Calculations on nitrogen incorporated in place of oxygen in an amorphous oxide of In, Ga and Zn in the atomic ratio 2:2:1 (average of 3 substituted O sites with 1 In and 2 Ga neighbors) with HSE (remark: a learned potential made the glass; not checked against measurements, and a related check on crystals missed; the RPA puts such levels lower in energy) yield a transition level below conduction band (+1/-1) of 0.77 eV.
With LAK on r2SCAN geometries, we obtain for an H atom (neighbours Zn at 1.62 Å (which has 3 O), Zn at 1.68 Å (3 O); nearest O at 2.51 and 2.55 Å) at an O vacancy holding one H (charge 0; as H on metal; the missing O was bonded to 1 Ga and 2 Zn; nearest metals Zn at 1.6 Å, Zn at 2.0 Å, Ga at 2.3 Å, In at 3.1 Å and Ga at 3.4 Å) in amorphous InGaZnO_x (In/Ga/Zn molar ratio 5/1/3) (remark: not checked against measurements; a learned potential made the glass; it may ionize in a larger cell; this form is never the stable one in HSE06) an isotropic ¹H hyperfine coupling of 11.5 MHz, a principal ¹H hyperfine value (smallest in size) of 10.6 MHz, a principal ¹H hyperfine value (middle in size) of 10.7 MHz and a principal ¹H hyperfine value (largest in size) of 13.2 MHz.